{"formula": "monoclinic LaPd₂In₂", "sg": "P2₁/m, No. 11", "xc": "DFT-r2SCAN", "shear modulus G [GPa]": 14.2, "Young's modulus E [GPa]": 40.3, "Poisson's ratio": 0.43, "calculated density [g/cc]": 8.40, "modulus of hydrostatic compression [GPa]": 89.7, "universal anisotropy": 4.0}
{"formula": "monoclinic La₂ScZrP₄", "sg": "P2/m, No. 10", "xc": "DFT-r2SCAN", "shear modulus G [GPa]": 60.2, "Young's modulus E [GPa]": 149, "Poisson's ratio": 0.24, "calculated density [g/cc]": 4.91, "modulus of hydrostatic compression [GPa]": 96.2, "universal anisotropy": 0.65}
{"formula": "cubic Pt₄Cu₃B₃", "sg": "I-43d, No. 220", "xc": "DFT-r2SCAN", "shear modulus G [GPa]": 44.1, "Young's modulus E [GPa]": 124, "Poisson's ratio": 0.41, "calculated density [g/cc]": 14.2, "modulus of hydrostatic compression [GPa]": 223, "universal anisotropy": 1.2}
{"formula": "Ce2N2Se", "sg": "P-3m1", "xc": "DFT-r2SCAN", "shear modulus G [GPa]": 58.5, "Young's modulus E [GPa]": 150, "Poisson's ratio": 0.28, "calculated density [g/cc]": 6.89, "modulus of hydrostatic compression [GPa]": 113, "universal anisotropy": 0.17}
{"formula": "trigonal ordered WTe₀.₅Se₁.₅", "sg": "P3m1, No. 156", "xc": "r2SCAN+rVV10", "shear modulus G [GPa]": 37.2, "Young's modulus E [GPa]": 89.4, "Poisson's ratio": 0.20, "calculated density [g/cc]": 9.29, "modulus of hydrostatic compression [GPa]": 39.0, "universal anisotropy": 3.7}
{"formula": "HfTi3CN3", "sg": "Pm-3m", "xc": "DFT-r2SCAN", "shear modulus G [GPa]": 200, "Young's modulus E [GPa]": 485, "Poisson's ratio": 0.21, "calculated density [g/cc]": 7.62, "modulus of hydrostatic compression [GPa]": 283, "universal anisotropy": 0.09}
{"formula": "monoclinic V₂Se₃", "sg": "C2/m, No. 12", "xc": "r2SCAN+rVV10", "shear modulus G [GPa]": 25.1, "Young's modulus E [GPa]": 62.0, "Poisson's ratio": 0.24, "calculated density [g/cc]": 5.57, "modulus of hydrostatic compression [GPa]": 31.9, "universal anisotropy": 8.1}
{"formula": "triclinic C₁₄H₂₃NOSi", "sg": "P-1, No. 2", "xc": "r2SCAN+rVV10", "shear modulus G [GPa]": 4.7, "Young's modulus E [GPa]": 12.0, "Poisson's ratio": 0.28, "calculated density [g/cc]": 1.24, "modulus of hydrostatic compression [GPa]": 8.9, "universal anisotropy": 1.3}